Q: What does DFT-r2SCAN give for K₂GaBC₂ [C2/m, #12]?
A: The crystallographic density Dx is 3.454 g cm⁻³, the mean nearest-neighbour distance is 2.145 Å, the length of lattice vector a is 21.05 Å, the length of lattice vector b is 3.121 Å, the unit cell dimension c is 5.536 Å and the cell angle beta (conventional cell) is 105.0 deg.

Q: What does DFT-r2SCAN give for Na₃AuO [Pm3̄m, #221] (ε_biax = +2% in the (001) plane)?
A: The crystallographic density Dx is 4.870 g cm⁻³, the mean nearest-neighbour distance is 2.469 Å, the minimum first-shell distance around O is 2.247 Å, the first-shell O bond distance (max.) is 2.312 Å and the out-of-plane strain ε⊥ for the (001) orientation is -0.868 %.

Q: What does DFT-HSE06 give for HfSnGe₂O₈ [Cm, #8]?
A: The crystallographic density Dx is 6.569 g cm⁻³, the mean nearest-neighbour distance is 1.907 Å, the length of lattice vector a is 10.57 Å, the length of lattice vector b is 3.844 Å, the unit cell dimension c is 7.609 Å and the cell angle beta (conventional cell) is 111.1 deg.

Q: What does DFT-HSE06 give for SrCa₂NP [P4/mmm, #123]?
A: The crystallographic density Dx is 3.148 g cm⁻³, the mean nearest-neighbour distance is 2.589 Å, the length of lattice vector a is 4.726 Å, the unit cell dimension c is 5.024 Å and the average distance from the P site to its 12 nearest neighbors is 3.413 Å.

Q: What does DFT-r2SCAN give for Ba₄SnGe₃O₁₂ [P1, #1]?
A: The crystallographic density Dx is 5.140 g cm⁻³, the mean nearest-neighbour distance is 1.953 Å, the length of lattice vector a is 4.534 Å, the length of lattice vector b is 5.859 Å, the unit cell dimension c is 13.11 Å and the mean bond length at the Ge site for 4-fold coordination is 1.768 Å.

Task: estimate the DFT-r2SCAN result for KLuSe₂ [P3̄m1, #164].
Answer: crystallographic density Dx 5.472 g cm⁻³, mean nearest-neighbour distance 2.954 Å, length of lattice vector a 4.086 Å, unit cell dimension c 7.807 Å and average distance from the Lu site to its 6 nearest neighbors 2.831 Å

Task: estimate the DFT-r2SCAN result for Nb₇MoC₄ [P3m1, #156].
Answer: crystallographic density Dx 7.908 g cm⁻³, mean nearest-neighbour distance 2.174 Å, length of lattice vector a 6.246 Å, unit cell dimension c 4.937 Å, mean bond length at the Mo site for 3-fold coordination 2.142 Å and mean bond length at the Nb site for 3-fold coordination 2.190 Å

Task: estimate the DFT-HSE06 result for LiCo₂GaSe₄ [I4̄2m, #121].
Answer: crystallographic density Dx 4.627 g cm⁻³, mean nearest-neighbour distance 2.439 Å, length of lattice vector a 5.736 Å, unit cell dimension c 11.13 Å and average distance from the Se site to its 4 nearest neighbors 2.460 Å

Q: What does DFT-PBEsol give for Ge₂SnTe₃S [Cm, #8]?
A: The crystallographic density Dx is 5.841 g cm⁻³, the mean nearest-neighbour distance is 2.699 Å, the length of lattice vector a is 15.27 Å, the length of lattice vector b is 3.942 Å, the unit cell dimension c is 7.021 Å and the cell angle beta (conventional cell) is 114.0 deg.

Q: What does DFT-r2SCAN give for L10 CoPd?
A: The crystallographic density Dx is 10.46 g cm⁻³, the mean nearest-neighbour distance is 2.640 Å, the length of lattice vector a is 2.640 Å, the unit cell dimension c is 3.767 Å and the average distance from the Co site to its 12 nearest neighbors is 2.648 Å.

Q: What does DFT-r2SCAN give for Ba₄SnSiSe₈ [Pm, #6]?
A: The crystallographic density Dx is 4.879 g cm⁻³, the mean nearest-neighbour distance is 2.649 Å, the length of lattice vector a is 7.212 Å, the length of lattice vector b is 7.208 Å, the unit cell dimension c is 9.172 Å and the cell angle beta (conventional cell) is 108.6 deg.

Q: What does DFT-r2SCAN give for Zn₄S₃Se [P4̄m2, #115]?
A: The crystallographic density Dx is 4.460 g cm⁻³, the mean nearest-neighbour distance is 2.353 Å, the length of lattice vector a is 3.861 Å, the unit cell dimension c is 10.91 Å and the average distance from the Zn site to its 4 nearest neighbors is 2.364 Å.

Q: What does DFT-r2SCAN give for Pt₂Rh₃Au₄ [Fmm2, #42]?
A: The crystallographic density Dx is 17.33 g cm⁻³, the mean nearest-neighbour distance is 2.759 Å, the length of lattice vector a is 3.961 Å, the length of lattice vector b is 11.98 Å, the unit cell dimension c is 12.01 Å and the mean bond length at the Pt site for 12-fold coordination is 2.803 Å.

Q: What does r²SCAN+D3(BJ) give for VWO₅ [P4/n, #85]?
A: The crystallographic density Dx is 5.706 g cm⁻³, the mean nearest-neighbour distance is 1.723 Å, the length of lattice vector a is 6.565 Å and the mean bond length at the W site for 4-fold coordination is 1.773 Å.

Q: What does DFT-HSE06 give for Sb₂Te₂O₇ [C2/m, #12]?
A: The crystallographic density Dx is 5.239 g cm⁻³, the mean nearest-neighbour distance is 1.934 Å, the length of lattice vector a is 8.176 Å, the length of lattice vector b is 7.961 Å, the unit cell dimension c is 6.073 Å and the cell angle beta (conventional cell) is 101.7 deg.

Q: What does DFT-PBEsol give for Au₅GeSb [P4/mmm, #123]?
A: The crystallographic density Dx is 14.75 g cm⁻³, the mean nearest-neighbour distance is 2.730 Å, the length of lattice vector a is 4.411 Å, the unit cell dimension c is 6.822 Å and the average distance from the Ge site to its 8 nearest neighbors is 2.644 Å.